Computed values

r²SCAN+U run on U2NiO6 (No. 150), T/K = 300 finished: lattice thermal conductivity κL of an individual 100 nm crystallite along the a axis = 3.1 W/m·K, phonon thermal conductivity in the b direction inside one 100 nm grain = 3.1 W/m·K, c-axis lattice thermal conductivity of a single 100 nm grain = 4.8 W/m·K
r²SCAN+rVV10 run on Sn2MgK2S6 (No. 12) finished: gravimetric heat capacity at constant volume (298 K) = 0.474 kJ/(kg K)
r²SCAN+rVV10 run on Ba4KSb3O (No. 140), T/K = 600 finished: a-axis lattice thermal conductivity = 0.63 W/m·K, b-direction phonon thermal conductivity kph = 0.63 W/m·K, lattice part of the thermal conductivity along c = 0.73 W/m·K
r²SCAN+U run on Mn5MgO8 (No. 119), T/K = 600 finished: lattice thermal conductivity κL of an individual 100 nm crystallite along the a axis = 6.0 W/m·K, phonon thermal conductivity in the b direction inside one 100 nm grain = 6.0 W/m·K, c-axis lattice thermal conductivity of a single 100 nm grain = 2.9 W/m·K
r²SCAN+rVV10 run on HgCu2GeTeSe3 (No. 8), T/K = 300 finished: lattice thermal conductivity κL of an individual 100 nm crystallite along the a axis = 1.1 W/m·K, phonon thermal conductivity in the b direction inside one 100 nm grain = 1.1 W/m·K, c-axis lattice thermal conductivity of a single 100 nm grain = 0.93 W/m·K
DFT-r2SCAN run on NbLa2KO6 (No. 12), T/K = 600 finished: a-axis lattice thermal conductivity = 2.3 W/m·K, b-direction phonon thermal conductivity kph = 2.6 W/m·K, lattice part of the thermal conductivity along c = 1.9 W/m·K
r²SCAN+rVV10 and r²SCAN run on BiO4I (No. 29) (remark: signs depend on the cell's orientation) finished: e15 coefficient = 1.17 C m⁻², e24 coefficient = 0.06 C m⁻², e31 coefficient = 1.48 C m⁻², e32 coefficient = 0.86 C m⁻², e33 coefficient = 2.65 C m⁻²
r²SCAN+rVV10 run on Au3Rb3Sb2 (No. 166) finished: averaged Rb self-IFC = 27 N/m, averaged Au self-IFC = 72 N/m, averaged Sb self-IFC = 119 N/m
DFT-r2SCAN run on SrZnSnSe4 (Ama2) finished: Kurtz–Perry effective second-harmonic generation coefficient dKP = 23.7 pm/V, largest nonlinear optical coefficient d with fundamental and second harmonic polarised in the same direction = 34.5 pm/V, Miller's delta = 0.176 pm/V
r²SCAN and r²SCAN+rVV10 run on W3Te2Se4 (No. 187) (remark: signs depend on the cell's orientation) finished: r22^ion = -0.03 pm/V
r²SCAN+U run on TiGaF6 (No. 2) finished: gravimetric heat capacity at constant volume (298 K) = 0.708 kJ/(kg K)
DFT-r2SCAN run on Y4RhAl (F-43m) finished: Y root mean square displacement (1D RMSD) at 298 K = 0.096 angstrom, Rh root mean square displacement (1D RMSD) at 298 K = 0.099 angstrom, Al root mean square displacement (1D RMSD) at 298 K = 0.101 angstrom
r²SCAN+rVV10 run on Ca6N2Te3 (No. 167) finished: energy above the convex hull = 0.0 meV per atom, cohesion energy = 4.34 eV/atom, D_calc = 4.00 g cm⁻³, SOC-corrected formation energy = -1.576 eV/atom
r²SCAN+rVV10 and PBEsol+U run on In4MnZnS8 (No. 8) finished: square of the largest thickness-shear coupling factor k = 1.2 %, largest effective e31 of a substrate-clamped film = 0.14 C m⁻², highest figure of merit for piezoelectric energy harvesting = 0.21 GPa
DFT-r2SCAN run on VTl3S4 (No. 217) finished: Kurtz–Perry effective second-harmonic generation coefficient dKP = 14.9 pm/V, largest nonlinear optical coefficient d with fundamental and second harmonic polarised in the same direction = 20.4 pm/V, refraction index = 2.729, Miller's delta = 0.056 pm/V
DFT-r2SCAN run on EuHfS3 (Pnma), at 300 K finished: median phonon mean free path for heat conduction = 24 nm, κ-weighted median phonon speed = 2.1 km/s, median heat-carrier lifetime = 13 ps
r²SCAN+U run on Ba3Fe2PdO9 (P-3m1), at 300 K (remark: metallic, and in good metals electrons carry most of the heat; the lattice part leaves out scattering by electrons, so may be too high) finished: κph = 2.7 W/m·K, isotopically pure κph = 2.7 W/m·K, phonon thermal conductivity for a grain size of 100 nm = 2.3 W/m·K, lattice contribution to the thermal diffusivity = 0.96 mm²/s, CV = 2.82 MJ/(m³ K), heat-capacity-weighted anharmonic phonon linewidth as a percentage of frequency = 6.3
DFT-r2SCAN run on Ca2PdF6 (Cmce), at 600 K finished: lattice thermal conductivity κL of an individual 100 nm crystallite along the a axis = 1.7 W/m·K, phonon thermal conductivity in the b direction inside one 100 nm grain = 2.0 W/m·K, c-axis lattice thermal conductivity of a single 100 nm grain = 2.0 W/m·K
r²SCAN+U run on UMnO4 (No. 74), T/K = 300 finished: a-axis lattice thermal conductivity = 6.5 W/m·K, b-direction phonon thermal conductivity kph = 8.4 W/m·K, lattice part of the thermal conductivity along c = 5.3 W/m·K
DFT-HSE06 run on monoclinic MoRb2O4 finished: electronic part of the relative permittivity (εel) = 2.55, refraction index = 1.60, refractive index anisotropy (Δn) = 0.016, sub-bandgap reflectance = 0.053, electronic contribution to the polarizability = 11.5 Å³ per formula unit
r²SCAN+rVV10 run on Cs3BiO3 (P213), at 300 K finished: median phonon mean free path for heat conduction = 18 nm, κ-weighted median phonon speed = 1.2 km/s, median heat-carrier lifetime = 13 ps
r²SCAN+U run on tetrahedral FeLiO2 (remark: without LO-TO splitting) finished: highest-frequency Γ mode without LO–TO splitting = 687 cm^-1
r²SCAN+rVV10 run on ordered Y2Te0.5Se2.5 (No. 12), T/K = 600 finished: 100 × F_cubic/F_harmonic at classical thermal displacements = 27, percentage contribution of four-phonon processes to the scattering of heat-carrying phonons = 17, percentage of κ_lat carried by phonon coherences = 13
r²SCAN+SOC run on MoYB4 (No. 55), hole carriers (remark: The undoped crystal's own electrons and holes change the coefficient by 10 μV/K or more up to 10¹⁸ per cm³ at 300 K, up to 10¹⁹ at 600 K and up to 10²⁰ at 900 K, and the second set's often at heavier doping and lower temperature too. Those values, of which some even have their sign reversed, hang on the gap, and on giving electrons and holes the same relaxation time. r2SCAN usually makes a gap too narrow. HSE06 gives these bands a gap of 0.54 eV) finished: thermopower at 300 K for a doping level of 1e+18 cm⁻³ = 545 uV/K, thermopower at 300 K for a doping level of 1e+19 cm⁻³ = 362 uV/K, thermopower at 300 K for a doping level of 1e+20 cm⁻³ = 173 uV/K, thermopower at 300 K for a doping level of 1e+21 cm⁻³ = 31 uV/K
HSE06+SOC run on Sn3Mg5K2 (No. 139), mobile electrons finished: (PF/τ)_max (300 K) = 15 ×10¹⁰ W/(m K² s), (PF/τ)_max (600 K) = 32 ×10¹⁰ W/(m K² s), (PF/τ)_max (900 K) = 53 ×10¹⁰ W/(m K² s)
DFT-r2SCAN run on Ti3Sc5N8 (No. 166) finished: maximum phonon frequency = 686 cm^-1, arithmetic mean of the phonon frequencies = 393 cm^-1, Debye temperature from the first moment of the phonon density of states = 753 K, largest phonon DOS gap = 0 cm^-1, zero-point energy (ZPE) = 73.0 meV per atom, gravimetric heat capacity at constant volume (298 K) = 0.613 kJ/(kg K)
r²SCAN+rVV10 and r²SCAN run on CuLaSrTe2Se (No. 63) finished: wavenumber ν̃ of the most intense IR line = 129 cm^-1, intensity of the strongest infrared line = 383 km/mol, total intensity of the IR-active modes = 1132 km/mol, largest ωLO among the polar modes = 200 cm^-1
r²SCAN+SOC run on SnAlSe (No. 166) (remark: The undoped crystal's own electrons and holes change the coefficient by 10 μV/K or more up to 10²⁰ per cm³ at 300 K, up to 10²⁰ at 600 K and up to 10²¹ at 900 K, and the second set's often at heavier doping and lower temperature too. Those values, of which some even have their sign reversed, hang on the overlap, and on giving electrons and holes the same relaxation time. r2SCAN can close a real gap. HSE06 gives these bands no gap) finished: intrinsic σ/τ along the a axis at 300 K = 81 ×10¹⁸ per Ω m s, intrinsic σ/τ along the a axis at 600 K = 88 ×10¹⁸ per Ω m s, intrinsic σ/τ along the a axis at 900 K = 95 ×10¹⁸ per Ω m s, conductivity-to-relaxation-time ratio (undoped, c direction, 300 K) = 13 ×10¹⁸ per Ω m s, conductivity-to-relaxation-time ratio (undoped, c direction, 600 K) = 12 ×10¹⁸ per Ω m s, conductivity-to-relaxation-time ratio (undoped, c direction, 900 K) = 13 ×10¹⁸ per Ω m s
r²SCAN+SOC run on cubic CdF2, hole carriers finished: thermopower at 900 K for a doping level of 1e+18 cm⁻³ = 913 uV/K, thermopower at 900 K for a doping level of 1e+19 cm⁻³ = 715 uV/K, thermopower at 900 K for a doping level of 1e+20 cm⁻³ = 516 uV/K, thermopower at 900 K for a doping level of 1e+21 cm⁻³ = 319 uV/K
r²SCAN+SOC run on Ca3AsP (P21/c), holes (remark: The undoped crystal's own electrons and holes change the coefficient by 10 μV/K or more up to 10¹⁸ per cm³ at 900 K, and the second set's often at heavier doping and lower temperature too. Those values hang on the gap, and on giving electrons and holes the same relaxation time. r2SCAN usually makes a gap too narrow. HSE06 gives these bands a gap of 1.48 eV) finished: thermopower at 300 K for a doping level of 1e+18 cm⁻³ = 552 uV/K, thermopower at 300 K for a doping level of 1e+19 cm⁻³ = 355 uV/K, thermopower at 300 K for a doping level of 1e+20 cm⁻³ = 170 uV/K, thermopower at 300 K for a doping level of 1e+21 cm⁻³ = 73 uV/K
r²SCAN+U run on Cr2P4O13 (No. 14) finished: gravimetric heat capacity at constant volume (298 K) = 0.669 kJ/(kg K)
r²SCAN+rVV10 run on CsErS2 (R-3m) finished: maximum phonon frequency = 297 cm^-1, highest Γ-point LO phonon wavenumber = 297 cm^-1, arithmetic mean of the phonon frequencies = 155 cm^-1, Debye temperature from the first moment of the phonon density of states = 297 K, largest phonon DOS gap = 37 cm^-1, zero-point energy (ZPE) = 28.8 meV per atom